The (111) surface of Cs2CeI6 (Fm-3m) (6.8 Å film) was studied in GGA-PBEsol, where its mean distance to the nearest neighbour equals 3.192 Å, its distance between the film's outermost nuclei equals 3.484 Å and its shortest distance between two atoms equals 2.994 Å.
A neutral phosphorus vacancy defect (Vac_P) (site 4 of 4) in ordered In₀.₂Al₀.₈P₀.₈Sb₀.₂ (R3m, no. 160) (40-atom cell) was studied in HSE, where its calculated gap between filled and empty levels equals 0.000 eV.
ordered Y₂HfAs₂.₅P₀.₅ (Cm, no. 8) was studied in GGA-PBEsol, where its volume equals 22 Å³ per atom.
Within HSE12s, the (110) surface of Zr2PdAl (P4/mmm) (10.6 Å film) is found to have a density of states within about 0.2 eV of the Fermi level of 0.552 states/eV per atom.
Within HSE12s, niobium silicide (Nb₂Si) (I4/mcm, no. 140) is found to have a density of states within about 0.2 eV of the Fermi level of 0.529 states/eV per atom.
The (100) facet of ordered Cd₀.₈Hg₀.₂S₀.₈Te₀.₂ (Imm2, no. 44) (6.4 Å film) was studied in vdW-DF-cx (remark: doubtful: it includes the strain energy of another functional's geometry), where its surface energy equals 0.5 J/m².
Within GGA-PBEsol, sodium copper silver chloride (Na₄CuAgCl₆) (Cmmm, no. 65) is found to have a shear modulus (Hill average) of 13.88 GPa, a Young's modulus (Hill average) of 36.17 GPa, a highest zone-centre vibration of the computed cell of 250.0 cm⁻¹, a Poisson's ratio (Hill average) of 0.303, a longitudinal speed of sound in a polycrystal of 3.910 km/s and a transverse speed of sound in a polycrystal of 2.079 km/s.
intermetallic Ca₅Mg₄Al (P4/mmm, no. 123) was studied in GGA-PBEsol, where its bulk modulus equals 29 GPa.
Within r²SCAN, indium aluminum phosphide (In₂AlP₃) (Cm, no. 8) is found to have an energy of formation of -0.5 eV per atom.
Within GGA-PBEsol, a neutral zinc vacancy defect (Vac_Zn) in nickel zinc silicide (Ni₉ZnSi₂) (P4/mmm, no. 123) (48-atom cell, from the pure elements) is found to have a defect formation energy of 2.6 eV.
Within optB88-vdW, yttrium at the barium position (Y_Ba) in ordered Ba₀.₂₅Sr₀.₇₅O (Cmmm, no. 65) (1 in 4) is found to have a calculated widest gap near the Fermi level of 2.869 eV and a calculated gap between filled and empty levels of 0.000 eV.
The (010) facet of Al₃Cu₂NiHf₂Sc (Amm2, no. 38) (16.7 Å film) was studied in r²SCAN, where its density of states within about 0.2 eV of the Fermi level equals 0.611 states/eV per atom.
The (110) facet of gold gallium germanide (Au₅Ga₂Ge₂) (C2/m, no. 12) (10.5 Å film) was studied in r²SCAN, where its mean distance to the nearest neighbour equals 2.535 Å, its distance between the film's outermost nuclei equals 8.989 Å and its shortest distance between two atoms equals 2.497 Å.
uranium rhodium carbide (U₂RhC₂) (I4/mmm, no. 139) was studied in DFT-LDA, where its density of states within about 0.4 eV of the Fermi level equals 1.785 states/eV per atom, its spin polarisation near the Fermi level equals 25.71 % and its largest spin moment on one atom equals 0.467 μB.
Within r2SCAN+D3(BJ), the (101) surface of CuAlSe2 (P42/m) (16.7 Å film) is found to have a surface energy of 0.5 J/m².
Yttrium at the tantalum position (Y_Ta) in TaHf₂S₄Se₂ (P3m1, no. 156) (1 in 4) was studied in r2SCAN+rVV10, where its substitution energy equals -2.8 eV.
Erbium at the strontium position (Er_Sr) in tetragonal CuSrO₂ (1 in 8) was studied in GGA-PBEsol, where its density of states within about 0.4 eV of the Fermi level equals 0.267 states/eV per atom, its spin polarisation near the Fermi level equals -38.16 %, its net spin moment of the cell equals 3.06 μB and its largest spin moment on one atom equals 2.801 μB.
The (100) facet of Rh₂YB₂C (I4/mmm, no. 139) (9.4 Å film) was studied in HSE, where its calculated band gap equals 0.0 eV.
Within GGA-PBEsol, a neutral tin vacancy defect (Vac_Sn) in ordered Mg₁.₅Zn₀.₅SnO₄ (Imm2, no. 44) (28-atom cell, from the pure elements) is found to have a defect formation energy of 10.9 eV.
Within PET-OMat-S (machine-learned potential), intermetallic CoNiCu₂ (C2/m, no. 12) is found to have a transverse speed of sound in a polycrystal of 2.553 km/s and an elastic Debye temperature of 380.0 K.
Al₆NP₃As₂ (Pm, no. 6) was studied in r²SCAN, where its mean distance from Al to its nearest neighbour equals 2.172 Å.
Within PET-OMat-S (machine-learned potential), ordered PbSnSe₀.₅Te₀.₇₅S₀.₇₅ (Pm, no. 6) is found to have a transverse speed of sound in a polycrystal of 1.529 km/s and an elastic Debye temperature of 160.9 K.
Palladium at the nickel position (Pd_Ni) (site 1 of 2) in hafnium zirconium nickel silicide (Hf₂ZrNi₂Si₃) (C2/m, no. 12) (1 in 12) was studied in r²SCAN, where its density of states within about 0.4 eV of the Fermi level equals 0.484 states/eV per atom.
Yttrium at the scandium position (Y_Sc) in double perovskite OsScCa₂O₆ (1 in 4) was studied in HSE (remark: not the ground state), where its calculated widest gap near the Fermi level equals 1.799 eV, its calculated gap between filled and empty levels equals 1.799 eV, its net spin moment of the cell equals 12 μB and its largest spin moment on one atom equals 1.672 μB.